| crystal | space group | method | remark | MnCoNi4–MnFeNi4 mixing energy (Pmmm endmembers as reference) [meV per atom] |
|---|---|---|---|---|
| Mn2FeCoNi8 | No. 69 | r2SCAN+rVV10 | not the ground state; doubtful: it includes the strain energy of another functional's geometry | -4.108 |